Simulation summary

[r2SCAN+rVV10] pristine Ir(111), surface Ir atom (bonded to H and 9 Ir; 0.1 Å above the adsorbate-free surface's top heavy atom) beside reacted Ru(EtCp)2 (split into C14H17Ru (on Ir) and H (on Ir)), adsorbate coverage of 0.98 per nm² (remark: other products may be lower): internuclear distance of the iridium-hydrogen bond = 1.59 Å, shortest Ir–Ir bond length = 2.68 Å, longest Ir-Ir bond distance = 2.75 Å